First-principles data

Within r²SCAN+rVV10 with HSE06 band edges, Co(0001) deposited on KBr(001) is found to have an n-type barrier height of 2.28 eV. Within r²SCAN+rVV10 with HSE06 band edges, the NbAs(001)/BaSe3(001) interface (remark: this method failed a lab check: a barrier's change between two metals on one substrate) is found to have an n-type barrier height of 0.33 eV and a p-type barrier height of 1.53 eV.